Calculations on an O atom (bonded to 1 In, 1 Ga and 1 Zn; to 1 Ga and 2 Zn without the defect; 3.86 Å from the defect) at interstitial H (charge +1; as a hydroxyl; nearest metals Ga at 2.4 Å, In at 2.6 Å, Zn at 2.7 Å, Zn at 2.7 Å and Ga at 2.9 Å) in amorphous InGaZnO4 (cooled at 3 K/ps) with DFT-r2SCAN (remark: not checked against measurements; a learned potential made the glass; without the cell's charged background, about 0.2 eV higher per unit of positive charge; with the core hole its sign may differ) yield an O 1s BE shift (initial state only) vs. mean O BE of the defect-free film of -0.04 eV and an initial-state chemical shift of the O 1s XPS binding energy from the same atom's defect-free value of 0.69 eV. Calculations on an O atom (bonded to 3 In and 1 Zn; 3.37 Å from the defect) at an O vacancy (charge 0; the missing O was bonded to 3 In and 1 Zn; nearest metals In at 1.7 Å, In at 2.1 Å, Zn at 2.4 Å, In at 2.7 Å and Zn at 3.1 Å) in a-In–Ga–Zn–O with cation ratio In:Ga:Zn = 4:2:3 with DFT-r2SCAN (remark: not checked against measurements; a learned potential made the glass; it may ionize in a larger cell; with the core hole its sign may differ) yield an O 1s BE shift (initial state only) vs. mean O BE of the defect-free film of 0.21 eV and an initial-state chemical shift of the O 1s XPS binding energy from the same atom's defect-free value of -0.04 eV. Calculations on an O atom (bonded to 4 In; 3.76 Å from the defect) at an O vacancy (charge 0; the missing O was bonded to 3 In; nearest metals In at 1.7 Å, In at 2.0 Å, In at 2.6 Å, Zn at 3.3 Å and In at 3.6 Å) in a-In–Ga–Zn–O with cation ratio In:Ga:Zn = 3:1:1 with DFT-r2SCAN (remark: not checked against measurements; a learned potential made the glass; with the core hole its sign may differ) yield an O 1s BE shift (initial state only) vs. mean O BE of the defect-free film of 0.18 eV and an initial-state chemical shift of the O 1s XPS binding energy from the same atom's defect-free value of 0.09 eV. Calculations on an O atom (bonded to 3 In and 1 Ga; 3.39 Å from the defect) at interstitial H (charge +1; as a hydroxyl; nearest metals In at 2.6 Å, Ga at 2.6 Å, In at 2.6 Å, Ga at 2.6 Å and In at 2.9 Å) in a-In–Ga–Zn–O with cation ratio In:Ga:Zn = 2:1:1 with DFT-r2SCAN (remark: not checked against measurements; a learned potential made the glass; includes a lasting rearrangement of the glass; without the cell's charged background, about 0.2 eV higher per unit of positive charge; with the core hole its sign may differ) yield an O 1s BE shift (initial state only) vs. mean O BE of the defect-free film of -0.06 eV and an initial-state chemical shift of the O 1s XPS binding energy from the same atom's defect-free value of 0.09 eV.